Calculated properties

PET-OMat-S (machine-learned potential) predicts that Gd2ThFe9 in R3m, no. 160 has an incompressibility of 93 GPa.
PBE predicts that the (10-10) surface of NiAs-type PtSb in P6_3/mmc, no. 194 (slab thickness = 3.7 Å) has a surface energy γ of 0.58 J/m^2.